## CuMgNi2O4 (I4/mcm)
DFT-HSE06 results
average altermagnetic spin splitting (HSE06): 0.334 eV

## tetragonal Cs4S4V (P4_2/nmc)
a test of r2SCAN+rVV10's magnetic order (no splitting calculated) results
remark: not an altermagnet
average altermagnetic spin splitting (HSE06): 0.000 eV

## rhombohedral CuO3V (R3c)
a test of r2SCAN+U's magnetic order (no splitting calculated) results
remark: not an altermagnet
average altermagnetic spin splitting (HSE06): 0.000 eV

## monoclinic ordered Cs1.75K0.25TlMnBr3Cl3 (C2)
a test of r2SCAN+rVV10's magnetic order (no splitting calculated) results
remark: not an altermagnet
average altermagnetic spin splitting (HSE06): 0.000 eV

## Mo2O5 (C2/c)
a study of an altermagnet's splitting in HSE06 (with r2SCAN+U's k-mesh correction) results
remark: from a coarse k-mesh
average altermagnetic spin splitting (HSE06): 0.280 eV

## monoclinic Fe2O5P (C2/c)
DFT-HSE06 results
average altermagnetic spin splitting (HSE06): 0.316 eV

## orthorhombic MnO2Zn (Pna2_1)
DFT-HSE06 results
average altermagnetic spin splitting (HSE06): 0.013 eV

## orthorhombic CuFeO2 (Pna2_1)
a study of an altermagnet's splitting in HSE06 (with r2SCAN+U's k-mesh correction) results
remark: from a coarse k-mesh
average altermagnetic spin splitting (HSE06): 0.014 eV

## VO2 (F-43m)
a test of r2SCAN+U's magnetic order (no splitting calculated) results
remark: not an altermagnet
average altermagnetic spin splitting (HSE06): 0.000 eV

## tetragonal N2SeSr2 (I4_1/amd)
DFT-HSE06 results
average altermagnetic spin splitting (HSE06): 0.056 eV

## trigonal CrO6SbY (P-31c)
a test of r2SCAN+U's magnetic order (no splitting calculated) results
remark: not an altermagnet
average altermagnetic spin splitting (HSE06): 0.000 eV

## V3O4 (P2/c)
a test of r2SCAN+U's magnetic order (no splitting calculated) results
remark: not an altermagnet
average altermagnetic spin splitting (HSE06): 0.000 eV

## rutile MoO2 (P42/mnm)
a test of r2SCAN+U's magnetic order (no splitting calculated) results
remark: not an altermagnet
average altermagnetic spin splitting (HSE06): 0.000 eV

## orthorhombic CuF3H4N (Fdd2)
DFT-HSE06 results
average altermagnetic spin splitting (HSE06): 0.050 eV

## Ti6VTc3O20 (I41md)
DFT-HSE06 results
average altermagnetic spin splitting (HSE06): 0.075 eV

## tetragonal NiO4Os (I4_1md)
a test of r2SCAN+U's magnetic order (no splitting calculated) results
remark: not an altermagnet
average altermagnetic spin splitting (HSE06): 0.000 eV

## perovskite CuO3Se (Pnma)
a test of r2SCAN+U+rVV10's magnetic order (no splitting calculated) results
remark: not an altermagnet
average altermagnetic spin splitting (HSE06): 0.000 eV

## monoclinic Ag2F11SbXe (C2/c)
a study of an altermagnet's splitting in HSE06 (with r2SCAN+rVV10's k-mesh correction) results
remark: from a coarse k-mesh
average altermagnetic spin splitting (HSE06): 0.181 eV

## ErCoO3 (Pnma)
a test of r2SCAN+rVV10's magnetic order (no splitting calculated) results
remark: not an altermagnet
average altermagnetic spin splitting (HSE06): 0.000 eV

## monoclinic MoO4V2 (Cc)
DFT-HSE06 results
average altermagnetic spin splitting (HSE06): 0.046 eV

## MoSbO4 (P-421m)
a test of r2SCAN+U's magnetic order (no splitting calculated) results
remark: not an altermagnet
average altermagnetic spin splitting (HSE06): 0.000 eV

## monoclinic O5Ti3 (P2_1/c)
a test of r2SCAN+U's magnetic order (no splitting calculated) results
remark: not an altermagnet
average altermagnetic spin splitting (HSE06): 0.000 eV

## orthorhombic Br4CoCs2 (Pnma)
a test of r2SCAN+rVV10's magnetic order (no splitting calculated) results
average altermagnetic spin splitting (HSE06): 0.000 eV

## CuMnWO5F (Pna21)
a test of r2SCAN+U's magnetic order (no splitting calculated) results
remark: not an altermagnet
average altermagnetic spin splitting (HSE06): 0.000 eV